Task: estimate the PBEsol result for Mo4V (R-3m).
Answer: elastic constant C33 398.3 GPa, elastic constant C44 142.0 GPa, orientationally averaged unscreened plasma frequency 7.344 eV, intraband plasma frequency ωp (E ∥ ab) 7.341 eV, Drude ħω_p (c-axis component) 7.349 eV and orientation-averaged ρλ product 7.176 10⁻¹⁶ Ω m²

Q: What does HSE06 give for Ge2HgPdY (I-4m2)?
A: The elastic constant C33 is 154.3 GPa, the elastic constant C44 is 46.10 GPa, the Poisson's ratio (Voigt–Reuss–Hill average) is 0.329, the longitudinal sound velocity vl (polycrystalline) is 4.042 km s⁻¹, the transverse acoustic velocity vT in polycrystalline form is 2.039 km s⁻¹ and the Debye temperature from elastic constants is 252.2 K.

Task: estimate the HSE06 result for NbNi5 (P-62m).
Answer: elastic constant C33 393.6 GPa, elastic constant C44 67.89 GPa, Poisson's ratio (Voigt–Reuss–Hill average) 0.351, longitudinal sound velocity vl (polycrystalline) 5.879 km s⁻¹, transverse acoustic velocity vT in polycrystalline form 2.818 km s⁻¹ and Debye temperature from elastic constants 418.6 K

Task: estimate the rVV10 result for ordered Ta0.25Nb0.75S2 (R3m).
Answer: elastic constant C33 52.02 GPa, elastic constant C44 8.71 GPa and Poisson's ratio (Voigt–Reuss–Hill average) 0.286